Simulation summary

## Cl diffusion along the coincidence interface of Cu(111) with two sheets of graphene, coincidence lattice of 12:13 surface meshes, azimuthal rotation 16.1°, graphene strained by -1.5% and -1.5%
r2SCAN+rVV10 results
remark: the same calculation in r2SCAN missed its lab check; an idealized interface
energy penalty for substitutional occupancy by Cl relative to its most stable state there: 0.00 eV
energy of the Cl_Cu–v_Cu pair above the most favourable Cl configuration there: 0.35 eV
energy difference between the Cl interstitial or interstitialcy and the most stable state of Cl there: 0.42 eV

## volume diffusion of chlorine in iridium
RPBE results
remark: the same calculation in r2SCAN missed its lab check
energy penalty for substitutional occupancy by Cl relative to its most stable state there: 0.10 eV
energy of the Cl_Ir–v_Ir pair above the most favourable Cl configuration there: 0.00 eV

## Cl diffusion along the Σ9 (114)[1-10] STGB in fcc Rh
PBEsol results
remark: the same calculation in r2SCAN missed its lab check
energy penalty for substitutional occupancy by Cl relative to its most stable state there: 0.00 eV
energy of the Cl_Rh–v_Rh pair above the most favourable Cl configuration there: 0.55 eV
energy difference between the Cl interstitial or interstitialcy and the most stable state of Cl there: 0.79 eV